Calculated properties

crystal & space group & theory & incompressibility [GPa] \\
\hline
intermetallic Co4NiCu & P-6 & PET-OMat-S (machine-learned potential) & 190 \\